PBEsol gives the band of the O-H stretch of hydrogen-bonded OH bonded to Si (one mode per cell) at the reacting site before the step O-HfCl3* + MeOH → O-HfCl2(OMe)* + HCl (earlier: HfCl4 binds at O-H and loses Cl as HCl) on hydroxylated (101) face of α-cristobalite SiO2 with 4.9 OH nm⁻² present as single silanols (simulation cell of 1.6 nm²) (remark: not checked against measurements) an out-of-plane IR intensity per cell of 140 km/mol.
PBEsol predicts that the band of the torsion of OH bonded to Hf (mixed with the Hf-O stretch of OH bonded to Hf; motion of the slab's own bonds; 3 modes per cell) at the reacting site before the step O-H* + HfI4 → O-HfI3* + HI on OH-covered monoclinic HfO2(-111) (2.3 terminal OH nm⁻², 2.3 bridging OH nm⁻²) (simulation cell of 1.3 nm²) (remark: not checked against measurements; less sure, as it couples to atoms that were held) has an out-of-plane IR intensity per cell of 7.8 km/mol.
rev-vdW-DF2 gives the band of the C-C stretch of CH3 bonded to C (mixed with the rock of CH3 bonded to C; the 2nd highest in wavenumber of 3 such; one mode per cell) at the reacting site after the step Si-H* + Mo(NtBu)2(NMe2)2 → Si-Mo(NtBu)2(NMe2)* + HNMe2 on Si(100)-(2×1), with one H on each dimer atom (1.2 nm² cell) (remark: not checked against measurements; the product may have lower forms) an out-of-plane IR intensity per cell of 0.1 km/mol.
PBEsol predicts that the band of the C-C stretch of CH3 bonded to C (mixed with the rock of CH3 bonded to C; the highest in wavenumber of 3 such; 4 modes per cell) at the reacting site after the step Hf(NEtMe)4 → Hf(NEtMe)3* + NEtMe* on bare (0001) surface of β-Si3N4 (simulation cell of 1.5 nm²) (remark: not checked against measurements; the product may have lower forms; rough, from few k-points) has an IIR per cell (in-plane, x + y) of 51 km/mol.
r2SCAN+rVV10 predicts that the band of the symmetric C-H stretch of CH3 bonded to Ga (one mode per cell) at the reacting site after the step AlMe2* → AlMe* + Me* (earlier: AlMe3 monomer dissociates at its bond to Me) on bare a-InGaZnO4 (amorphous InGaZnO4) surface (simulation cell of 1.2 nm²) (remark: not checked against measurements; one small patch, and a learned potential made the glass; the product may have lower forms) has an out-of-plane IR intensity per cell of 1.0 km/mol.
r2SCAN+rVV10 predicts that the band of the rock of CH2 bonded to C and Ir (mixed with the rock of CH3 bonded to C; one mode per cell) at the reacting site after the step ZnEt2 → ZnEt* + Et* on pristine Ir(111) slab (simulation cell of 1.0 nm²) (remark: not checked against measurements; noisy force constants; the product may have lower forms) has an out-of-plane IR intensity per cell of 0.0 km/mol.
r2SCAN+rVV10 predicts that the band of the O-H stretch of weakly hydrogen-bonded OH bonded to two Al (3 modes per cell) at the reacting site after the step O-H* + HfI4 → O-HfI3* + HI on hydroxylated α-Al2O3(0001) slab bearing 15.3 bridging OH per square nanometer of surface (simulation cell of 1.4 nm²) (remark: not checked against measurements; the product may have lower forms) has an out-of-plane IR intensity per cell of 140 km/mol.